Simulation summary

Compound	Space group	observed	Method	Remark	Result
orthorhombic BaCuO2	Cmcm	-	r2SCAN	-	highest phonon frequency 548 cm-1; highest longitudinal phonon frequency at gamma 537 cm-1; mean phonon frequency 252 cm-1; Debye temperature of the mean phonon frequency 484 K; widest phonon gap 0 cm-1; zero point energy 46.9 meV/atom
hexagonal Cs2NaBi	P63/mmc	-	r2SCAN+rVV10	-	highest phonon frequency 141 cm-1; highest longitudinal phonon frequency at gamma 141 cm-1; mean phonon frequency 68 cm-1; Debye temperature of the mean phonon frequency 131 K; widest phonon gap 30 cm-1; zero point energy 12.7 meV/atom
orthorhombic TaF5	Pnma	-	r2SCAN+rVV10	-	highest phonon frequency 761 cm-1; highest longitudinal phonon frequency at gamma 761 cm-1; mean phonon frequency 301 cm-1; Debye temperature of the mean phonon frequency 578 K; widest phonon gap 139 cm-1; zero point energy 56.0 meV/atom
Ca2TeO5	C2/c	-	r2SCAN	-	highest phonon frequency 788 cm-1; highest longitudinal phonon frequency at gamma 785 cm-1; mean phonon frequency 361 cm-1; Debye temperature of the mean phonon frequency 692 K; widest phonon gap 77 cm-1; zero point energy 67.1 meV/atom
tetragonal BaSrTiO4	I4mm	-	r2SCAN	-	highest phonon frequency 769 cm-1; highest longitudinal phonon frequency at gamma 656 cm-1; mean phonon frequency 284 cm-1; Debye temperature of the mean phonon frequency 545 K; widest phonon gap 75 cm-1; zero point energy 52.9 meV/atom
monoclinic LaGaSe2	Pm	-	r2SCAN+rVV10	-	highest phonon frequency 242 cm-1; highest longitudinal phonon frequency at gamma 239 cm-1; mean phonon frequency 130 cm-1; Debye temperature of the mean phonon frequency 250 K; widest phonon gap 22 cm-1; zero point energy 24.2 meV/atom
monoclinic Sr2P2Se6	P21/c	-	r2SCAN+rVV10	-	highest phonon frequency 485 cm-1; mean phonon frequency 178 cm-1; Debye temperature of the mean phonon frequency 342 K; widest phonon gap 141 cm-1; zero point energy 33.1 meV/atom; isochoric specific heat at 298 K 0.322 J/(g K)
tetragonal CaAgFeF6	P42nm	-	r2SCAN+U	-	highest phonon frequency 550 cm-1
triclinic SrGa2(P2O7)2	P-1	-	r2SCAN	-	highest phonon frequency 1281 cm-1; highest longitudinal phonon frequency at gamma 1279 cm-1; mean phonon frequency 509 cm-1; Debye temperature of the mean phonon frequency 977 K; widest phonon gap 155 cm-1; zero point energy 94.7 meV/atom
johachidolite (CaAlB3O7)	-	-	r2SCAN	-	highest phonon frequency 1401 cm-1; highest longitudinal phonon frequency at gamma 1400 cm-1; mean phonon frequency 605 cm-1; Debye temperature of the mean phonon frequency 1160 K; widest phonon gap 7 cm-1; zero point energy 112.5 meV/atom
orthorhombic CuGaS2	Pmn21	-	r2SCAN	may be too low, without LO-TO splitting	highest phonon frequency 418 cm-1
orthorhombic RbNa2BO3	Pmmn	-	r2SCAN	-	highest phonon frequency 1329 cm-1; highest longitudinal phonon frequency at gamma 1329 cm-1; mean phonon frequency 384 cm-1; Debye temperature of the mean phonon frequency 738 K; widest phonon gap 243 cm-1; zero point energy 71.5 meV/atom
tetragonal BaIn2Te4	P4/nbm	-	r2SCAN+rVV10	-	highest phonon frequency 195 cm-1; mean phonon frequency 98 cm-1; Debye temperature of the mean phonon frequency 188 K; widest phonon gap 7 cm-1; zero point energy 18.2 meV/atom; isochoric specific heat at 298 K 0.194 J/(g K)
Cd2Sn2AsP3	C2	-	r2SCAN+rVV10	-	highest phonon frequency 353 cm-1; highest longitudinal phonon frequency at gamma 353 cm-1; mean phonon frequency 186 cm-1; Debye temperature of the mean phonon frequency 358 K; widest phonon gap 30 cm-1; zero point energy 34.7 meV/atom
NaAlSi2O6 jadeite	-	Debye temperature = 719 K (jadeite, from elastic constants)	r2SCAN	-	highest phonon frequency 1185 cm-1; highest longitudinal phonon frequency at gamma 1185 cm-1; mean phonon frequency 505 cm-1; Debye temperature of the mean phonon frequency 969 K; widest phonon gap 73 cm-1; zero point energy 93.9 meV/atom
monoclinic ferroelectric Sn2P2S6	-	-	r2SCAN+rVV10	-	highest phonon frequency 607 cm-1; highest longitudinal phonon frequency at gamma 607 cm-1; mean phonon frequency 235 cm-1; Debye temperature of the mean phonon frequency 451 K; widest phonon gap 98 cm-1; zero point energy 43.8 meV/atom
orthorhombic LiAlSe2	Pna21	-	r2SCAN	-	highest phonon frequency 421 cm-1; highest longitudinal phonon frequency at gamma 421 cm-1; mean phonon frequency 226 cm-1; Debye temperature of the mean phonon frequency 434 K; widest phonon gap 87 cm-1; zero point energy 42.1 meV/atom
BiCrAsO6	C2	-	r2SCAN+U	-	highest phonon frequency 736 cm-1; highest longitudinal phonon frequency at gamma 710 cm-1; mean phonon frequency 386 cm-1; Debye temperature of the mean phonon frequency 740 K; widest phonon gap 0 cm-1; zero point energy 71.7 meV/atom
tetragonal CaZnNiF6	P42nm	-	r2SCAN+U	-	highest phonon frequency 527 cm-1; highest longitudinal phonon frequency at gamma 520 cm-1; mean phonon frequency 261 cm-1; Debye temperature of the mean phonon frequency 501 K; widest phonon gap 10 cm-1; zero point energy 48.6 meV/atom
monoclinic PtSiSb	P21/c	-	r2SCAN	may be too low, without LO-TO splitting	highest phonon frequency 432 cm-1
monoclinic NiBSe3	C2/m	-	r2SCAN+rVV10	may be too low, without LO-TO splitting	highest phonon frequency 887 cm-1
B2 VMn	-	-	r2SCAN	-	highest phonon frequency 306 cm-1; mean phonon frequency 221 cm-1; Debye temperature of the mean phonon frequency 423 K; widest phonon gap 0 cm-1; zero point energy 41.0 meV/atom; isochoric specific heat at 298 K 0.427 J/(g K)
rhombohedral Ca3NbO6	R-3	-	r2SCAN	has imaginary modes; may be too low, without LO-TO splitting	highest phonon frequency 721 cm-1
YCrSeO6	P-31c	-	r2SCAN+U	-	highest phonon frequency 750 cm-1; mean phonon frequency 413 cm-1; Debye temperature of the mean phonon frequency 792 K; widest phonon gap 40 cm-1; zero point energy 76.8 meV/atom; isochoric specific heat at 298 K 0.505 J/(g K)
Li2MgSi	P-43m	-	r2SCAN	-	highest phonon frequency 449 cm-1; mean phonon frequency 260 cm-1; Debye temperature of the mean phonon frequency 499 K; widest phonon gap 0 cm-1; zero point energy 48.4 meV/atom; isochoric specific heat at 298 K 1.31 J/(g K)
Ca2MgN2	P21/c	-	r2SCAN	-	highest phonon frequency 597 cm-1; highest longitudinal phonon frequency at gamma 597 cm-1; mean phonon frequency 310 cm-1; Debye temperature of the mean phonon frequency 595 K; widest phonon gap 0 cm-1; zero point energy 57.7 meV/atom
monoclinic CaZnSiO4·H2O	Cc	-	r2SCAN	-	highest phonon frequency 3328 cm-1; highest longitudinal phonon frequency at gamma 3328 cm-1; mean phonon frequency 670 cm-1; Debye temperature of the mean phonon frequency 1285 K; widest phonon gap 1275 cm-1; zero point energy 124.5 meV/atom
cubic ZnNiCr4Se8	F-43m	-	r2SCAN	has imaginary modes; may be too low, without LO-TO splitting	highest phonon frequency 295 cm-1
hexagonal Ba4OI6	P63mc	-	r2SCAN+rVV10	-	highest phonon frequency 318 cm-1; highest longitudinal phonon frequency at gamma 318 cm-1; mean phonon frequency 94 cm-1; Debye temperature of the mean phonon frequency 180 K; widest phonon gap 145 cm-1; zero point energy 17.4 meV/atom
CaCuMnTe3	P21/m	-	r2SCAN+rVV10	-	highest phonon frequency 194 cm-1; mean phonon frequency 114 cm-1; Debye temperature of the mean phonon frequency 218 K; widest phonon gap 0 cm-1; zero point energy 21.2 meV/atom; isochoric specific heat at 298 K 0.269 J/(g K)
orthorhombic Ba3Al2Ge2	Immm	-	r2SCAN	-	highest phonon frequency 360 cm-1; mean phonon frequency 131 cm-1; Debye temperature of the mean phonon frequency 251 K; widest phonon gap 60 cm-1; zero point energy 24.3 meV/atom; isochoric specific heat at 298 K 0.273 J/(g K)
trigonal Ag3Mg2SbO6	P3112	-	r2SCAN	-	highest phonon frequency 727 cm-1; highest longitudinal phonon frequency at gamma 727 cm-1; mean phonon frequency 336 cm-1; Debye temperature of the mean phonon frequency 644 K; widest phonon gap 0 cm-1; zero point energy 62.5 meV/atom